hexagonal WC(10-10)/hexagonal NbN(10-10) junction by r2SCAN+rVV10 => minimum interfacial distance 2.26 Å, CPD -0.220 eV
trigonal Ti3O(10-10)/orthorhombic ZnSiN2(100) junction by r2SCAN+rVV10 => minimum interfacial distance 1.70 Å, interface dipole -0.579 eV